First-principles data

rev-vdW-DF2 run on ZrPtS4 (P2/m), +2% biaxial strain in the (100) plane finished: hole eff. mass (directional harmonic avg.) = 0.597 mₑ, E_strain = 6.555 meV atom⁻¹, average in-plane stress (tensile positive) = 2.610 GPa
DD-RSH-CAM run on Li3NbO4 (lithium orthoniobate) (C2/m, monoclinic) finished: calculated E_gap = 5.01 eV
GGA-PBEsol run on PdCuSbSeS (Cmc21, orthorhombic) finished: atomic volume = 19.6 Å^3/atom
HSE run on Rh6Zn3Al2Ga (Cmmm, orthorhombic) finished: formation energy from the elements = -0.96 eV/atom
HSEsol run on PbSe3 (P21/m, monoclinic) finished: calculated smallest valence-to-conduction band gap at the same k-point = 0.524 eV
r²SCAN run on In2Al6As7Bi (P3m1, trigonal) finished: calculated E_gap = 0.00 eV
r2SCAN+D3(BJ) run on Kr (krypton) (R-3m, rhombohedral), under an applied pressure of 8 GPa finished: atomic volume = 28.5 Å^3/atom
GGA-PBEsol run on ordered Hf0.5Zr0.5Ta0.5Nb0.5Sn (Aem2, orthorhombic) finished: calculated E_gap = 0.00 eV
HSE run on WRh2Co (Ama2, orthorhombic) (remark: doubtful) finished: atomic volume = 13.4 Å^3/atom
r²SCAN run on Pd3Se4 (C2/m, monoclinic), uniaxially strained by -1.5% along [100] finished: atomic volume = 19.6 Å^3/atom
DD-PBE0 run on SrCaMgPAs (Cmc21) finished: calculated E_gap = 1.79 eV
HSE12s run on MgInVCl6 (P312, trigonal) finished: net magnetization = 0.22 μB per atom
HSE06+D3(BJ) run on C5H6N2O5 (P-1, triclinic), (001) biaxial strain, ε = -1.2% finished: calculated E_gap = 3.56 eV
vdW-DF3-opt1 run on Hf4Ru5Ga (P4/mmm) finished: calculated E_gap = 0.00 eV
r²SCAN run on MnTiVO4 (Cm) finished: atomic volume = 10.6 Å^3/atom
rev-vdW-DF2 run on W3NbS2Se4Te2 (P3m1, trigonal) finished: formation energy from the elements = -0.56 eV/atom